DFT results

Compound, Symmetry, Case, Theory, Remark, Result
TiV2Si6 (001), C222, thickness t = 19.1 Å, DFT (PBEsol), -, surface energy per unit area 2.47 J/m²
CaGe2O5, P-1, -, TASK, -, photon energy at which the absorption coefficient reaches 10 μm⁻¹ 5.933 eV; spectral reflectance at 589 nm 7.808 %; 589 nm refractive index 1.776; extinction coefficient at 589 nm 0.000; 193 nm refractive index 2.043; extinction coefficient at 193 nm 0.235
FeIr4Al3, P4/mmm, "neutral Fe vacancy, 32-atom cell", DFT (PBEsol), -, density of states within about 0.4 eV of the Fermi energy 0.333 states/eV per atom; spin polarization around the Fermi energy -21.03 %; net spin magnetization integrated over the cell 12.54 μ_B; largest local magnetic moment (spin contribution) 3.172 μ_B
BaLa2O4, Fd-3m, "point defect Hf_La, on 1 of 8 sublattice sites", DFT (PBEsol), doubtful, net spin magnetization integrated over the cell 0.112 μ_B; largest local magnetic moment (spin contribution) 0.009 μ_B
SrPdZnGe2, I-4m2, -, DFT (PBEsol), -, elastic modulus C33 136.0 GPa; elastic modulus C44 37.37 GPa; Poisson's ratio νH in the Hill approximation 0.302; longitudinal sound velocity vl (polycrystalline) 4.286 km s⁻¹; isotropic aggregate VS 2.284 km s⁻¹; Debye temperature derived from elastic moduli 283.3 K
Ba3SrPt8Ge2Sb6, Fmm2, -, SevenNet-l3i5 (machine-learned potential), -, formation energy from the elements -0.80 eV per atom
Zr4AlN2, Cmcm, "point defect O_N, on 1 of 8 sublattice sites", hybrid DFT (HSE06), -, density of states within about 0.4 eV of the Fermi energy 0.343 states/eV per atom
In3Ga3B2As8, Pm, "point defect Pb_In (site 2 of 3), on 1 of 6 sublattice sites", r2SCAN+rVV10, -, computed energy separation between the highest filled and lowest empty states 0.000 eV
BaAs2P, C2/m, -, hybrid DFT (HSE06), -, average distance between As and its 2 nearest neighbours 2.372 Å
HfCo2NiSi5, P3m1, "Ga substituting for Si (site 5 of 5), 1 in 20", r2SCAN+rVV10, -, substitutional energy 0.27 eV
Y6Rh5Pd, Cmmm, -, DFT (r2SCAN), -, formation energy from the elements -0.89 eV per atom
Sr2PdNiAs4, Pm, -, DFT-LDA, -, density of states within about 0.4 eV of the Fermi energy 0.389 states/eV per atom